Computed values

| Crystal | Space group | Case | Theory | Remark | Result |
|---|---|---|---|---|---|
| Mo2VReS8 | Imm2 | - | r²SCAN+D3(BJ) | - | incompressibility 59 GPa |
| α-ditantalum carbide | P-3m1 | - | PBEsol | - | incompressibility 273 GPa |
| H2CdF4 | C2/m | at 7.5 GPa | r2SCAN | - | mean atomic volume 9 Å³ per atom |
| H2Ca2O3 | P-3m1 | -0.8% uniaxial strain parallel to [11-20] | HLE17 | doubtful | electron band mass 0.99 m₀ |
| Sc5PdAl4 | P4/mmm | in the unit cell of Sc5PdGa4 | PET-OMat-S (machine-learned potential) | - | polycrystalline shear modulus in the Voigt-Reuss-Hill approximation 39.62 GPa; E_VRH 103.0 GPa; c11 109.6 GPa; c12 78.30 GPa; c13 77.05 GPa; c33 94.01 GPa |
| SrZnC2O6 | R-3 | - | HSE06 | - | ΔE_f -1.9 eV per atom |
| Mn2BiSb3 | Fmm2 | on the lattice of Ti2BiSb3 | MS1 | - | average DOS within approximately ±0.2 eV of the Fermi level 0.548 states/eV per atom; electron spin polarization in an energy window around E_F -23.00 %; largest local magnetic moment (spin contribution) 3.689 μB |
| In4Ga3AlAs8 | P-4m2 | -3% uniaxial strain along [110] | r2SCAN | - | strain-induced change in total energy 4.604 meV/atom; axial stress under uniaxial loading (tensile positive) -1.848 GPa |